slab of hexagonal wurtzite Al0.86Sc0.14N(0001) in contact on both sides with the (0001) surface of short-circuited ruthenium electrodes, 8 cation planes thick, ordered alloy with zigzag chains of the rarer cation, hcp Ru strained to fit the film, abrupt single-domain model by LDA on r2SCAN+rVV10 geometries (remark: the same calculation in r2SCAN+rVV10 missed its lab check; includes any change in the interface's bonding) -> change in the electron barrier on polarization switching (pointing away from the electrode minus toward it) -0.30 eV
reaction W(Cp)* + O* → W* + cyclo[CH(O)CHCHCHCH]* on W(110) by optB88-vdW//rev-vdW-DF2 (remark: this method puts whole depositions too far uphill) -> reaction energy (each species adsorbed separately) 1.61 eV
hexafluoroacetylacetone (enol) adsorbed on bare Ge(100), with buckled dimers (p(2×2)), coverage 0.78 per nm², intact by r2SCAN+rVV10 -> shortest bond from adsorbate C to surface Ge 2.06 Å, shortest bond from adsorbate O to surface Ge 1.89 Å, largest change in C-C bond length on adsorption 0.124 Å, largest change in C-O bond length on adsorption 0.119 Å, largest change in O-H bond length on adsorption -0.043 Å
NH2- and NH-covered beta-phase Si3N4(0001) (6.0 and 6.0 per nm², respectively), Ga atom (bonded to 3 Cl, and to N of the surface) of intact adsorbed GaCl3, coverage 0.67 per nm² by PBEsol ΔSCF on r2SCAN+rVV10 geometries (remark: its lab check passed, but had no case like this; its calibration, in a metal, may not carry over) -> core-level Ga 2p3/2 binding energy (from the vacuum level of the adsorbate-free surface, calibrated to one measured line) 1122.22 eV
O2 as a molecular interstitial in an amorphous oxide with cation composition In:Zn = 2:1, at a site beside a void where it rests at charge 0 as a triplet O2 molecule, with O bonded to no metal, and O bonded to no metal by HSE06 (relaxed in HSE06) (remark: a learned potential made the glass; not checked against measurements, and a related check on crystals missed; one site in one model) -> effective correlation energy U 0.59 eV
I-substituted ZnO (P63mc, O-site dopant fraction 2.78%, dopant concentration 1.2×10²¹ cm⁻³), periodic array of neutral dopants, at the undoped r2SCAN lattice, no spin-orbit coupling by r²SCAN (remark: not checked against measurements) -> Fermi level above the conduction band edge (undoped host with as many electrons in rigid bands) 1.216 eV, density of states at the Fermi level (undoped host with as many electrons in rigid bands) 2e+21 per eV per cm³
bixbyite In2O3, Cr dopant on an In site, on the In site with 6 O neighbours at a mean 2.19 Å, net spin 2 μB at charge +1 and 3 μB at charge 0, in a metastable form at charge 0 by r2SCAN + one-dimensional multiphonon theory with HSE06 coupling (remark: the host also self-traps holes; from an extrapolated curve; such values missed their lab check badly, and real capture can be far faster) -> direct multiphonon capture cross-section at 300 K (hole capture at charge 0) 7.5e-16 cm²
amorphous Ga-Zn mixed oxide with a molar Ga-to-Zn ratio of 1:2, Zn atom (bonded to 4 O; 2.94 Å from the defect) at an O vacancy holding two H (charge +2; as one H on metal and a hydroxyl; the missing O was bonded to 1 Ga and 3 Zn; nearest metals Ga at 1.9 Å, Zn at 1.9 Å, Zn at 2.1 Å, Zn at 2.8 Å and Zn at 3.3 Å) by r²SCAN (remark: such values missed their lab check; a learned potential made the glass) -> quadrupole coupling C_Q of ⁶⁷Zn -32.4 MHz, field-gradient asymmetry η 0.56